DFT results

rhombohedral MoS2, Mg atom occupying a Mo lattice site by HSE06 => nearest-neighbor Mg-S distance (charge state 0) 2.50 Å, displacement of Mg from the lattice site in charge state 0 0.01 Å, nearest-neighbor Mg-S distance (charge state -1) 2.49 Å, displacement of Mg from the lattice site in charge state -1 0.02 Å, nearest-neighbor Mg-S distance (charge state -2) 2.48 Å, displacement of Mg from the lattice site in charge state -2 0.01 Å
1T-HfS2 in P-3m1, Mg on Hf's site by r²SCAN+rVV10 (remark: this charge state isn't settled) => nearest-neighbor Mg-S distance (charge state 0) 2.42 Å, displacement of Mg from the lattice site in charge state 0 0.44 Å, nearest-neighbor Mg-S distance (charge state -1) 2.54 Å, displacement of Mg from the lattice site in charge state -1 0.09 Å, nearest-neighbor Mg-S distance (charge state -2) 2.58 Å, displacement of Mg from the lattice site in charge state -2 0.01 Å